{"formula": "Mo2S3", "sg": "P21/m", "xc": "DFT-r2SCAN", "density [g/cm³]": 5.73, "energy above competing phases [meV/atom]": 63, "cohesive energy [eV/atom]": 4.84, "states at Fermi level [per eV per atom]": 0.33, "observed": "density 5.806 g/cm³ (monoclinic, calculated from unit cell, X-ray)"}